Computed values

compound & space group & case & functional & mean Hubbard parameter U from linear-response calculations [eV] & average metal–ligand intersite Hubbard V from linear response [eV] & d character of the VBM (PBEsol+U+V) [%] \\
\hline
NaVWCl6 & P312 & element: W & PBEsol+U+V & 2.91 & 0.16 & 62 \\
cobalt tetrafluoride (CoF4) & P21/c & element: Co & PBEsol+U+V & 7.44 & 1.33 & 16 \\
CsNiO2 & C2/c & element: Ni & PBEsol+U+V & 8.94 & 1.23 & 5 \\
VCO3 & R-3c & element: V & PBEsol+U+V & 6.60 & 1.04 & 65 \\
cobalt(III) fluoride (CoF3) & C2/c & element: Co & PBEsol+U+V & 6.66 & 1.33 & 11 \\
rutile manganese difluoride & - & element: Mn & PBEsol+U+V & 5.67 & 1.07 & 52 \\
La2CuSnO6 & P21/c & element: Cu & PBEsol+U+V & 9.35 & 0.76 & 8 \\
Cr(OH)2 & C2/m & element: Cr & PBEsol+U+V & 6.92 & 1.02 & 52 \\